{"formula": "TiIrO4", "sg": "Cmmm", "case": "(010) surface, 6.5 Å film", "xc": "DFT-LDA", "electronic DOS in a window of about ±0.2 eV centered on the Fermi energy [states/eV per atom]": 0.643}
{"formula": "ThRhAl", "sg": "P31m", "xc": "optB88-vdW", "electronic DOS in a window of about ±0.4 eV centered on the Fermi energy [states/eV per atom]": 0.669}